First-principles data

[a search for surface states (r2SCAN)] CuHg2AlTe4 in Pmn21 (remark: may differ on a face or cut of like energy; a narrow gap among heavy atoms, without spin-orbit coupling): theoretical reach of empty surface states into the gap = 0.00 eV, theoretical reach of filled surface states into the gap = 0.00 eV, theoretical part of the gap that surface states fill = 0.00 eV